Calculated properties

Task: estimate the DFT-r2SCAN result for a substitutional rhodium impurity at the tantalum site in B-Ta2O5.
Answer: Bader charge of the Rh atom (defect charge +4) 2.18 e, Bader charge of the Rh atom (defect charge +3) 2.06 e, Bader charge of the Rh atom (defect charge +2) 2.05 e, Bader charge of the Rh atom (defect charge +1) 2.02 e, Bader charge of the Rh atom (defect charge 0) 1.91 e and Bader charge of the Rh atom (defect charge -1) 1.76 e

Q: What does CCSD(T)//ωB97X-D3(BJ) give for the gas-phase dissociative electron attachment e⁻ + PdO(OH) → PdO + OH⁻ (remark: not checked against measurements)?
A: The thermochemical threshold energy at 0 K is 1.08 eV.

Q: What does r2SCAN+rVV10 give for a free-standing (110) slab of monoclinic (P21/c) ZrO2 with 8 cation layers (with 1 H2O taken up on each face per 39 Å² cell) (remark: this method missed its lab check)?
A: The surface energy (mean of both faces, relative to the crystal and free H2O at 0 K) is 0.91 J/m2 and the energy change from the bare film (per H2O taken up, negative if favorable) is -1.925 eV.

Q: What does B2GP-PLYP-D3(BJ)//ωB97X-D3(BJ) give for the gas-phase dissociative ionization e⁻ + MeSO3H → CH2SO2OH⁺ (as loosely held pieces) + H + 2 e⁻ (parent molecule: methanesulfonic acid) (remark: not checked against measurements; DFT may falsely share the charge between the ion's pieces)?
A: The thermochemical threshold energy at 0 K is 11.05 eV.